Simulation summary

Rb<sub>3</sub>H<sub>2</sub>I in P-3m1 by r2SCAN+rVV10 => calculated minimum vertical band gap in the presence of SOC 3.56 eV
AuAg<sub>4</sub>Br<sub>5</sub> in R3m by r2SCAN+rVV10 => calculated minimum vertical band gap in the presence of SOC 0.06 eV
SbNS<sub>2</sub>Cl<sub>8</sub> in P2<sub>1</sub>/c by r2SCAN+rVV10 => calculated minimum vertical band gap in the presence of SOC 2.12 eV
AcBrF<sub>2</sub> in Cmcm by r²SCAN => calculated minimum vertical band gap in the presence of SOC 5.57 eV
WPaKO<sub>6</sub> in Imma by r²SCAN => calculated minimum vertical band gap in the presence of SOC 2.26 eV
TiNpAgO<sub>6</sub> in P-31c by r²SCAN => calculated minimum vertical band gap in the presence of SOC 0.43 eV
Rb2ThBr5Cl in I4mm by r2SCAN+rVV10 => calculated minimum vertical band gap in the presence of SOC 4.34 eV
AuCuCl<sub>4</sub> in C2/c by r2SCAN+rVV10 => calculated minimum vertical band gap in the presence of SOC 0.71 eV
GaBiO<sub>3</sub> in Pmc2<sub>1</sub> by r²SCAN => calculated minimum vertical band gap in the presence of SOC 2.94 eV
HfCu<sub>2</sub>Bi<sub>2</sub>O<sub>4</sub>Se<sub>2</sub> in I4/mmm by r²SCAN => calculated minimum vertical band gap in the presence of SOC 0.57 eV
SnSrO<sub>2</sub> in Pmmn by r2SCAN+rVV10 => calculated minimum vertical band gap in the presence of SOC 1.39 eV
SnTlLiS<sub>2</sub> in C2/m by r2SCAN+rVV10 => calculated minimum vertical band gap in the presence of SOC 0.66 eV